DFT results

Within PBE+U, CsRb₂V₃O₆ in P1, #1 is found to have a mean atomic volume of 19.2 Å³ per atom. Within PET-OMat-S (machine-learned potential), ordered Mg₀.₅Cd₀.₅Se₀.₅Te₀.₅ in Pmm2, #25 is found to have a mean atomic volume of 31.7 Å³ per atom. Within r2SCAN+D3(BJ), NaSr₂LaTi₄O₁₂ in P4̄2m, #111 (ε_biax = +0.8% in the (001) plane) is found to have a mean atomic volume of 11.8 Å³ per atom. Within PET-OMat-S (machine-learned potential), GaAlSbBi in P3m1, #156 (ε_biax = +1.5% in the (0001) plane) is found to have an elastic strain energy of 4.009 meV/atom and a mean in-plane normal stress in the tension-positive convention of 1.303 GPa. ilmenite zinc tin trioxide was studied in MACE-MPA-0 (machine-learned potential), where its energy relative to the R32 phase equals -7.20 meV/atom. AlF₃ (aluminium trifluoride) in Pm3̄m, #221 (ε_biax = -2% in the (001) plane) was studied in GW (G0W0 from PBEsol), where its theoretical direct gap Eg,dir equals 13.39 eV. In the lab, unstrained AlF3 (R-3c) shows a band gap of 11.0 eV (approximate value). NiTeSe in P3m1, #156 (uniaxial [0001] strain of -1%) was studied in PET-OMat-S (machine-learned potential), where its elastic strain energy equals 0.358 meV/atom and its uniaxial tensile stress (negative in compression) equals -0.573 GPa. Within r2SCAN+D3(BJ), SnCuO₂ in P4mm, #99 is found to have a ρ_calc of 5.611 g/cc, an average distance from each atom to its closest neighbor of 2.003 Å, an a-axis length of 3.788 Å, a lattice constant c of 4.418 Å and an average of the 4 shortest interatomic distances from the Cu site of 1.928 Å. Within WC, LuVMo2 in P2/m (on the lattice of ScVMo2) is found to have a N(E) within ~0.2 eV of EF of 0.973 states/eV per atom and a Fermi velocity averaged over the Fermi surface of 4.002 10⁵ m/s. Within SCAN, PdAu₂Ag₂Sb in P4̄m2, #115 is found to have a N(E) within ~0.2 eV of EF of 0.396 states/eV per atom. Within DFT (PBEsol), K₄GaTaCl₁₂ in R3̄m, #166 is found to have a ρ_calc of 2.849 g/cc, an average distance from each atom to its closest neighbor of 2.531 Å, an a-axis length of 6.942 Å, a lattice constant c of 34.88 Å and an average of the 6 shortest interatomic distances from the Ga site of 2.379 Å. Within DFT (PBEsol), GaVS4 in Cmmm (at 10 GPa) is found to have a N(E) within ~0.2 eV of EF of 0.401 states/eV per atom. Within DFT (r2SCAN), L21 Fe₂CoGa is found to have a net magnetization of 1.80 μB/atom. Measurements on it find a saturation moment per atom of 1.27 μB (L2_1). Ta₂NbP₃ in Amm2, #38 was studied in DFT (PBE), where its N(E) within ~0.2 eV of EF equals 0.163 states/eV per atom. GaAlNAs in Pmm2 (+3.6% shear strain between [001] and [100]) was studied in DFT (PBE), where its N(E) within ~0.2 eV of EF equals 0.165 states/eV per atom, its Fermi velocity averaged over the Fermi surface equals 4.736 10⁵ m/s, its elastic strain energy equals 4.701 meV/atom and its shear stress component equals 2.526 GPa. TaNb₂P₃ in Cc, #9 was studied in DFT (PBEsol), where its ΔHf equals -1.09 eV/atom. Within DFT (PBE), Cs2RbGaF6 in Fm-3m is found to have a ν (Hill average) of 0.319, an isotropic aggregate VP of 3.407 km s⁻¹, a transverse wave speed cT in a polycrystalline solid of 1.756 km s⁻¹ and a Debye temperature ΘD from the average sound velocity of 214.1 K. Within DFT (PBE), TiSiC₂ in P6₃mc, #186 is found to have a ΔHf of -0.15 eV/atom. Within PET-OMat-S (machine-learned potential), Hf₂CSi in Pmmn, #59 (at a pressure of 3 GPa) is found to have a mean atomic volume of 15.5 Å³ per atom. HfCo2Si2 in I4/mmm was studied in DFT (r2SCAN) (remark: doubtful: it includes the strain energy of another functional's geometry), where its ΔHf equals -0.71 eV/atom. Within DFT (PBEsol), Sr2SnPbO6 in I4/m is found to have a mean atomic volume of 14.0 Å³ per atom. Within r2SCAN+D3(BJ), CuSe₂NbO₇ in Cmcm, #63 is found to have a theoretical band gap Eg of 0.30 eV. LiLaSnP₂ in Pmmm, #47 was studied in SevenNet-0 (machine-learned potential), where its lowest optical phonon frequency at Γ (imaginary shown as negative) equals -74.05 1/cm. SrZrO₃ (strontium zirconium trioxide) in Imma, #74 was studied in DFT (PBEsol) (remark: without LO-TO splitting), where its maximum zone-center phonon frequency (no LO-TO splitting) equals 788 1/cm. ordered Ba₀.₅Ca₀.₅HfO₃ in Amm2, #38 was studied in MACE-MPA-0 (machine-learned potential) (remark: without LO-TO splitting), where its maximum zone-center phonon frequency (no LO-TO splitting) equals 785 1/cm. Within EAM (force field), TaW in Cmmm (-2.25% uniaxial strain along [001]) is found to have an elastic strain energy of 7.722 meV/atom and a uniaxial tensile stress (negative in compression) of -6.474 GPa. Within MACE-MPA-0 (machine-learned potential), RuNi3Si8 in P4/mmm is found to have a bulk elastic modulus of 167 GPa. Within DFT (PBE), Co2Ni2GeSi3 in Pm (+1.5% biaxial strain in the (001) plane) is found to have a longest Ni–X distance (X = first-shell neighbor) of 2.824 Å and an out-of-plane strain ε⊥ for the (001) orientation of -1.370 %. Within r2SCAN+D3(BJ)+SOC, Ag₆InSn in Pmm2, #25 (ε_biax = +1.5% in the (100) plane) is found to have a mean atomic volume of 19.0 Å³ per atom. KRbH2 in P4/mmm was studied in DFT (r2SCAN), where its lowest optical phonon frequency at Γ (imaginary shown as negative) equals 51.10 1/cm. Within EAM (force field), ordered W₀.₅Mo₀.₅Co₃ in P6̄m2, #187 (uniaxial [112̄0] strain of +1%) is found to have an elastic strain energy of -40.85 meV/atom and a uniaxial tensile stress (negative in compression) of -10.83 GPa. Within DFT (PBEsol), InB₄Sb₅ in R3m, #160 is found to have a theoretical band gap Eg of 0.00 eV.